Calculated properties

OH adsorbed on AlN(0001), with OH on three in four of the top Al atoms and H2O on the rest, coverage 1.00 per nm², reacted: OH2 (with H from the surface, unbound); r2SCAN+rVV10 (remark: the slab has an unscreened polarization field; the surface is metastable, as it has a lower form); shortest interfacial O-H bond, adsorbate O to substrate H: 1.05 Å; closest H···O hydrogen-bonding contact from adsorbate O-H to the acceptor O: 1.45 Å